Calculated properties

When W$_{2}$MoTe$_{2}$Se$_{2}$S$_{2}$ [No. 156] is calculated with r2SCAN+rVV10, the volume per atom is 21.9 A^3/atom.